Computed values

## InGa2V3C3Ge3, sheet
WC results
remark: doubtful: it includes the strain energy of another functional's geometry
energy of mixing from InVCGe and GaVCGe as such sheets: -9.604 meV/atom